Simulation summary

At the transition-state theory on ωB97M-V//r²SCAN+rVV10 level, the etch step CF3I(g) → CF3 (on 1 O and 1 Ti) + I (on 1 Ti), with the surface's Ti-O parted (CF3I breaking its C-I bond) on anatase TiO2(001) without adsorbates (A = 1.28 nm² per surface cell) (remark: not checked against measurements; the surface is metastable, as it has a lower form) shows a log10 of the rate in s⁻¹ at which a free site reacts over the barrier with the gas at 1 Torr, 250 °C of -12.2, a log10 of the rate in s⁻¹ at which a free site reacts over the barrier with the gas at 1 Torr, 600 °C of -6.5, a common logarithm of the elementary-step rate constant in s⁻¹ at 25 °C, referenced to the adsorbed state of -23.4, a common logarithm of the elementary-step rate constant in s⁻¹ at 250 °C, referenced to the adsorbed state of -7.9 and a common logarithm of the elementary-step rate constant in s⁻¹ at 600 °C, referenced to the adsorbed state of 0.4.

At the transition-state theory on r²SCAN+rVV10 level, the reaction O-SiHMe(OEt)* + O3 → O-SiH(OEt)(OOOMe)* (oxidant's insertion; following O-H* + SiHMe(OEt)2 → O-SiHMe(OEt)* + EtOH; the grafted Si is bonded to one O of the surface) on α-cristobalite SiO2(101) with 4.9 Q3 silanols (single Si-OH) per nm² (lateral cell area of 1.63 nm²) (remark: not checked against measurements; a lower path may exist; one determinant describes ozone poorly) shows a decadic logarithm of the rate per available site in 1/s, from the gas phase over the barrier, at 1 Torr and 100 °C of -5.2, a decadic logarithm of the rate per available site in 1/s, from the gas phase over the barrier, at 1 Torr and 200 °C of -3.7, a decadic logarithm of the rate per available site in 1/s, from the gas phase over the barrier, at 1 Torr and 300 °C of -2.7, a decadic logarithm of the rate per available site in 1/s, from the gas phase over the barrier, at 1 Torr and 400 °C of -2.0, a log k (base 10, s⁻¹) referenced to the adsorbed state, T = 100 °C of 1.2 and a log k (base 10, s⁻¹) referenced to the adsorbed state, T = 200 °C of 3.3.

According to transition-state theory on HSE06-D3(BJ)//r²SCAN+rVV10, the etch step *Al + *OH + HF(g) → *Al-F + H2O(g) (HF turning OH into H2O) on amorphous Al2O3 with an OH coverage of 7.2 nm⁻² (A = 1.11 nm² per surface cell) (remark: not checked against measurements; a barrierless path may exist; one patch of a glass that a learned potential made; other bonds change too; the products lie above the transition state; the surface is metastable, as it has a lower form) has a log10 of the rate in s⁻¹ at which a free site reacts over the barrier with the gas at 1 Torr, 600 °C of 4.4, a common logarithm of the elementary-step rate constant in s⁻¹ at 25 °C, referenced to the adsorbed state of 6.3, a common logarithm of the elementary-step rate constant in s⁻¹ at 250 °C, referenced to the adsorbed state of 8.5 and a common logarithm of the elementary-step rate constant in s⁻¹ at 600 °C, referenced to the adsorbed state of 9.7.

According to transition-state theory on RPBE//r²SCAN+rVV10, the reaction N-InMe(NH2)* + NH3 → N-In(NH2)2* + CH4 (co-reactant's ligand exchange; following N-H* + InMe3 → N-InMe2* + CH4 and then N-InMe2* + NH3 → N-InMe(NH2)* + CH4; the grafted In is bonded to one N and two NH2 of the surface) on β-Si3N4(0001) with respective NH2 and NH surface densities of 6.0 and 6.0 nm⁻² (lateral cell size 1.50 nm²) (remark: r2SCAN+rVV10 missed its lab check on barriers) has a decadic logarithm of the rate of passage over the barrier (s⁻¹ per empty site) starting from gas at 1 Torr and 100 °C of -18.0, a decadic logarithm of the rate of passage over the barrier (s⁻¹ per empty site) starting from gas at 1 Torr and 200 °C of -13.7, a decadic logarithm of the rate of passage over the barrier (s⁻¹ per empty site) starting from gas at 1 Torr and 300 °C of -10.9 and a decadic logarithm of the rate of passage over the barrier (s⁻¹ per empty site) starting from gas at 1 Torr and 400 °C of -8.9.

According to transition-state theory on rev-vdW-DF2//r²SCAN+rVV10, the reaction Si2H6(g) → SiH3* + SiH3* (dissociative adsorption; SiH3 goes to the Sb atom and SiH3 to the Al atom) at two bonded surface atoms (bare Al and bare Sb) on clean AlSb(110) (1.61 nm² cell) (remark: r2SCAN+rVV10 missed its lab check on barriers) has a decadic logarithm of the rate per available site in 1/s, from the gas phase over the barrier, at 1 Torr and 400 °C of -4.4, a decadic logarithm of the rate per available site in 1/s, from the gas phase over the barrier, at 1 Torr and 550 °C of -3.2, a decadic logarithm of the rate per available site in 1/s, from the gas phase over the barrier, at 1 Torr and 700 °C of -2.4, a log k (base 10, s⁻¹) referenced to the adsorbed state, T = 400 °C of 2.6, a log k (base 10, s⁻¹) referenced to the adsorbed state, T = 550 °C of 4.5 and a log k (base 10, s⁻¹) referenced to the adsorbed state, T = 700 °C of 5.7.

At the transition-state theory on RPBE//r²SCAN+rVV10 level, the reaction H(g) + SiH2Cl* → SiH2* + HCl(g) (abstraction by a radical) at a surface Si atom on otherwise H-covered 3C-SiC(001)-2×1 (a neighbouring Si bears H, 1.52 nm² cell) (remark: r2SCAN+rVV10 missed its lab check on barriers) shows a decadic logarithm of the rate per available site in 1/s, from the gas phase over the barrier, at 1 Torr and 1100 °C of 4.2, a decadic logarithm of the rate per available site in 1/s, from the gas phase over the barrier, at 1 Torr and 1350 °C of 4.5 and a decadic logarithm of the rate per available site in 1/s, from the gas phase over the barrier, at 1 Torr and 1600 °C of 4.7.

According to transition-state theory on HSE06-D3(BJ)//r²SCAN+rVV10, the etch step CH3F(g) → CH3 (on 1 P) + F (on 1 In) (CH3F breaking its C-F bond) on clean InP(110) slab (A = 1.47 nm² per surface cell) (remark: not checked against measurements) has a log10 of the rate in s⁻¹ at which a free site reacts over the barrier with the gas at 1 Torr, 25 °C of -5.2, a log10 of the rate in s⁻¹ at which a free site reacts over the barrier with the gas at 1 Torr, 250 °C of -2.2, a log10 of the rate in s⁻¹ at which a free site reacts over the barrier with the gas at 1 Torr, 600 °C of -0.3, a common logarithm of the elementary-step rate constant in s⁻¹ at 25 °C, referenced to the adsorbed state of -1.8, a common logarithm of the elementary-step rate constant in s⁻¹ at 250 °C, referenced to the adsorbed state of 3.9 and a common logarithm of the elementary-step rate constant in s⁻¹ at 600 °C, referenced to the adsorbed state of 7.0.

At the transition-state theory on r²SCAN+rVV10 level, the reaction AlMe3 → AlMe2* + Me* (dissociative adsorption) on adsorbate-free Ag(111) (lateral cell area of 1.15 nm²) (remark: this method missed its lab check on barriers) shows a decadic logarithm of the rate per available site in 1/s, from the gas phase over the barrier, at 1 Torr and 100 °C of 1.3, a decadic logarithm of the rate per available site in 1/s, from the gas phase over the barrier, at 1 Torr and 200 °C of 1.3, a decadic logarithm of the rate per available site in 1/s, from the gas phase over the barrier, at 1 Torr and 300 °C of 1.3, a decadic logarithm of the rate per available site in 1/s, from the gas phase over the barrier, at 1 Torr and 400 °C of 1.3, a log k (base 10, s⁻¹) referenced to the adsorbed state, T = 100 °C of 1.8 and a log k (base 10, s⁻¹) referenced to the adsorbed state, T = 200 °C of 4.3.

According to transition-state theory on rev-vdW-DF2//r²SCAN+rVV10, the etch step H2O2(g) → H2O (near the surface, with no covalent bond to it) + O (on a further C and a further H), with the surface's C-H parted (the first reaction of H2O2 near the C-C back bond of (*C)2(*CH)CH) on H-terminated diamond(100)-(2×1) with one H per dimer atom (A = 1.01 nm² per surface cell) (remark: r2SCAN+rVV10 missed its lab check on barriers; another bond may react more easily; its electronic state is in doubt) has a log10 of the rate in s⁻¹ at which a free site reacts over the barrier with the gas at 1 Torr, 25 °C of -16.1, a log10 of the rate in s⁻¹ at which a free site reacts over the barrier with the gas at 1 Torr, 250 °C of -8.0, a log10 of the rate in s⁻¹ at which a free site reacts over the barrier with the gas at 1 Torr, 600 °C of -3.3, a common logarithm of the elementary-step rate constant in s⁻¹ at 25 °C, referenced to the adsorbed state of -8.9 and a common logarithm of the elementary-step rate constant in s⁻¹ at 250 °C, referenced to the adsorbed state of 0.0.

At the transition-state theory on RPBE//r²SCAN+rVV10 level, the etch step (*Si)(*SiH)2Si• + CH3F(g) → (*Si)(*SiH)2SiF + CH3(g) (the dangling bond taking F from CH3F) on H-Si(110) surface with each top Si atom singly terminated (1.25 nm² slab model) (remark: r2SCAN+rVV10 missed its lab check on barriers; semilocal DFT tends to lower or remove radicals' barriers) shows a log base 10 of the number of barrier crossings per second per open site from the gas at 25 °C and 1 Torr of -10.0, a log base 10 of the number of barrier crossings per second per open site from the gas at 250 °C and 1 Torr of -4.0 and a log base 10 of the number of barrier crossings per second per open site from the gas at 600 °C and 1 Torr of -0.5.

At the transition-state theory on rev-vdW-DF2//r²SCAN+rVV10 level, the reaction O-AlCl2* + H2O → O-AlCl(OH)* + HCl (co-reactant's ligand exchange; following O-H* + AlCl3 → O-AlCl2* + HCl; the grafted Al is bonded to one O and one OH of the surface) on amorphous HfO2 with a surface OH density of 6.7 nm⁻² (lateral cell size 1.19 nm²) (remark: r2SCAN+rVV10 missed its lab check on barriers; a lower path may exist; one patch of a glass that a learned potential made; the barrier may be largely the molecule's release from another site; the products lie above the transition state) shows a decadic logarithm of the rate of passage over the barrier (s⁻¹ per empty site) starting from gas at 1 Torr and 100 °C of -1.7, a decadic logarithm of the rate of passage over the barrier (s⁻¹ per empty site) starting from gas at 1 Torr and 200 °C of -0.9, a decadic logarithm of the rate of passage over the barrier (s⁻¹ per empty site) starting from gas at 1 Torr and 300 °C of -0.4, a decadic logarithm of the rate of passage over the barrier (s⁻¹ per empty site) starting from gas at 1 Torr and 400 °C of 0.1, a decadic logarithm of the unimolecular rate constant (s⁻¹) for reaction of the adsorbed complex at 100 °C of -0.9 and a decadic logarithm of the unimolecular rate constant (s⁻¹) for reaction of the adsorbed complex at 200 °C of 2.1.

At the transition-state theory on RPBE//r²SCAN+rVV10 level, the reaction S-H* + InMe3 → S-InMe2* + CH4 (first ligand exchange) on Ge(100)-(2×1) with one SH and one H per dimer, all SH on the same side of the dimer row (lateral cell area of 1.28 nm²) (remark: r2SCAN+rVV10 missed its lab check on barriers) shows a decadic logarithm of the rate per available site in 1/s, from the gas phase over the barrier, at 1 Torr and 100 °C of -11.2, a decadic logarithm of the rate per available site in 1/s, from the gas phase over the barrier, at 1 Torr and 200 °C of -9.0, a decadic logarithm of the rate per available site in 1/s, from the gas phase over the barrier, at 1 Torr and 300 °C of -7.5 and a decadic logarithm of the rate per available site in 1/s, from the gas phase over the barrier, at 1 Torr and 400 °C of -6.4.

At the transition-state theory on RPBE//r²SCAN+rVV10 level, the ligand transfer F* + GeCl4 → Cl* + GeFCl3, which hands Cl to a top Ga atom (originally bonded to 5 F) on GaF3(01-12) at its fivefold site (2.01 nm² cell) (remark: r2SCAN+rVV10 missed its lab check on barriers; this method's largest rise lies between other states) shows a log10 of the rate in s⁻¹ at which a free site reacts over the barrier with the gas at 1 Torr, 150 °C of -10.2, a log10 of the rate in s⁻¹ at which a free site reacts over the barrier with the gas at 1 Torr, 250 °C of -8.2 and a log10 of the rate in s⁻¹ at which a free site reacts over the barrier with the gas at 1 Torr, 350 °C of -6.9.

At the transition-state theory on HSE06-D3(BJ)//r²SCAN+rVV10 level, the ligand transfer F* + SiBr4 → Br* + SiFBr3, which hands Br to a top Zr atom (originally bonded to 6 F) on β-ZrF4 (100) surface (A = 1.54 nm² per surface cell) (remark: r2SCAN+rVV10 missed its lab check on barriers) shows a log10 of the rate in s⁻¹ at which a free site reacts over the barrier with the gas at 1 Torr, 150 °C of -3.9, a log10 of the rate in s⁻¹ at which a free site reacts over the barrier with the gas at 1 Torr, 250 °C of -3.2, a log10 of the rate in s⁻¹ at which a free site reacts over the barrier with the gas at 1 Torr, 350 °C of -2.7, a common logarithm of the elementary-step rate constant in s⁻¹ at 150 °C, referenced to the adsorbed state of 1.9, a common logarithm of the elementary-step rate constant in s⁻¹ at 250 °C, referenced to the adsorbed state of 3.8 and a common logarithm of the elementary-step rate constant in s⁻¹ at 350 °C, referenced to the adsorbed state of 5.1.

According to transition-state theory on rev-vdW-DF2//r²SCAN+rVV10, the ligand transfer F* + HCl → Cl* + HF, which hands Cl to a top Sc atom (originally bonded to 6 F) on sixfold-coordinated site on ScF3(100) (A = 1.62 nm² per surface cell) (remark: r2SCAN+rVV10 missed its lab check on barriers; a barrierless path may exist; a higher saddle may lie on the way; a lower path may exist; the products lie above the transition state) has a log10 of the rate in s⁻¹ at which a free site reacts over the barrier with the gas at 1 Torr, 150 °C of 4.0, a log10 of the rate in s⁻¹ at which a free site reacts over the barrier with the gas at 1 Torr, 250 °C of 3.6 and a log10 of the rate in s⁻¹ at which a free site reacts over the barrier with the gas at 1 Torr, 350 °C of 3.3.

At the transition-state theory on RPBE//r²SCAN+rVV10 level, the etch step CF3I(g) → CF3 (on 1 O) + I (on 3 In) (CF3I breaking its C-I bond) on In2O3(111) (bixbyite, Ia-3, clean surface) (1.78 nm² slab model) (remark: not checked against measurements) shows a log base 10 of the number of barrier crossings per second per open site from the gas at 25 °C and 1 Torr of -24.2, a log base 10 of the number of barrier crossings per second per open site from the gas at 250 °C and 1 Torr of -13.2 and a log base 10 of the number of barrier crossings per second per open site from the gas at 600 °C and 1 Torr of -7.2.

At the transition-state theory on ωB97M-V//r²SCAN+rVV10 level, the reaction Al(CH3)3(g) → Al(CH3)2* + CH3* (dissociative adsorption; Al(CH3)2 goes to the Sb atom and CH3 to the In atom) at two bonded surface atoms (bare In and bare Sb) on clean InSb (110) (lateral cell area of 1.80 nm²) (remark: r2SCAN+rVV10 missed its lab check on barriers) shows a decadic logarithm of the rate per available site in 1/s, from the gas phase over the barrier, at 1 Torr and 300 °C of 3.6, a decadic logarithm of the rate per available site in 1/s, from the gas phase over the barrier, at 1 Torr and 400 °C of 3.1, a decadic logarithm of the rate per available site in 1/s, from the gas phase over the barrier, at 1 Torr and 500 °C of 2.8, a log k (base 10, s⁻¹) referenced to the adsorbed state, T = 300 °C of 9.9, a log k (base 10, s⁻¹) referenced to the adsorbed state, T = 400 °C of 10.3 and a log k (base 10, s⁻¹) referenced to the adsorbed state, T = 500 °C of 10.6.